Simulation summary

compound & system & method & remark & result \\
\hline
monoclinic (P21/c) HfO₂ with V on 3.12% of cation sites and N on 1.56% of anion sites & relaxed lattice parameters and positions (zero stress), one Hf₃₁VO₆₃N SQS, no configurational averaging & HSE06 & - & mean static permittivity (at fixed strain) 17.5; lowest principal static permittivity (at fixed strain) 15.1; middle principal static permittivity (at fixed strain) 18.3; highest principal static permittivity (at fixed strain) 19.2 \\
polar orthorhombic (Pca21) HfO2 with Mg on 6.25% of the cation sites and compensating vacancies on 3.12% of the O sites & stress-free, one quasi-random Hf30Mg2O62 cell & r²SCAN & - & mean static permittivity (at fixed strain) 21.1; static permittivity along the long axis a (at fixed strain) 18.6; static permittivity along b (at fixed strain) 22.1; static permittivity along the polar axis c (at fixed strain) 22.6 \\
polar orthorhombic (Pca21) ZrO₂ with Sc on 12.5% of the cation sites and F on 6.25% of the anion sites & relaxed lattice parameters and positions (zero stress), one Zr₂₈Sc₄O₆₀F₄ SQS, no configurational averaging & LDA & - & mean static permittivity (at fixed strain) 22.9; static permittivity along the long axis a (at fixed strain) 20.1; static permittivity along b (at fixed strain) 24.1; static permittivity along the polar axis c (at fixed strain) 24.5 \\
titanium-doped tetragonal-phase HfO₂ (P42/nmc), doping level 12.5% of cation sites & relaxed lattice parameters and positions (zero stress), one Hf₂₈Ti₄O₆₄ SQS, no configurational averaging & r²SCAN & the same calculation in r2SCAN+rVV10 missed its lab check; the tetragonal cell is distorted, and is tetragonal only on average; the cell is held, and may deform if free; linear only in small fields & mean static permittivity (at fixed strain) 46.3; lowest principal static permittivity (at fixed strain) 19.2; middle principal static permittivity (at fixed strain) 44.4; highest principal static permittivity (at fixed strain) 75.4 \\
O-deficient, Sr-doped monoclinic Hf₀.₅Zr₀.₅O₂ (P21/c), 3.12% of cation sites holding Sr and 1.56% of O sites empty for charge neutrality & coherent with the (001) plane of the polar phase at -1% biaxial strain, in its own most stable orientation, one SQS supercell (Zr₁₆Hf₁₅SrO₆₃) & r²SCAN & not checked against measurements & mean static permittivity (at fixed strain) 18.5; static permittivity normal to the film (at fixed strain, with its long axis along the film's normal and its twofold axis in the film's plane) 15.9; mean optical permittivity 4.68; lowest principal static permittivity (at fixed strain) 15.5; middle principal static permittivity (at fixed strain) 19.9; highest principal static permittivity (at fixed strain) 20.2 \\
rutile TiO₂ supercell (8 formula units) with 1 Ge substituting for Ti & single-domain C2/m phase at 0 K, (110) thin film with 0% in-plane biaxial strain, axes as in undistorted rutile, a ≤ b, strain held fixed & PBEsol & the same calculation in r2SCAN+rVV10 missed its lab check; for one orientation of the dopants; undoped rutile TiO2 comes out much too soft & mean static permittivity 162; static permittivity normal to the film 98.4; static permittivity along a 141; static permittivity along b 141; static permittivity along c 202 \\
charge-compensated Al-doped tetragonal HfO₂ (P42/nmc) with Al on 6.25% of cation sites and vacancies on 1.56% of O sites & coherent with the (111) plane of the polar phase at +1% biaxial strain, in its own most stable orientation, one SQS supercell (Hf₃₀Al₂O₆₃) & r²SCAN & the same calculation in r2SCAN+rVV10 missed its lab check; the tetragonal cell is distorted, and is tetragonal only on average & mean static permittivity (at fixed strain) 32.3; static permittivity normal to the film (at fixed strain, with its fourfold axis at about 55° to the film's normal) 30.9; lowest principal static permittivity (at fixed strain) 20.0; middle principal static permittivity (at fixed strain) 35.6; highest principal static permittivity (at fixed strain) 41.5 \\
monoclinic (P21/c) HfO2 with Te on 6.25% of the cation sites & stress-free, one quasi-random Hf30Te2O64 cell & LDA & - & mean static permittivity (at fixed strain) 18.8; lowest principal static permittivity (at fixed strain) 15.8; middle principal static permittivity (at fixed strain) 19.7; highest principal static permittivity (at fixed strain) 20.7 \\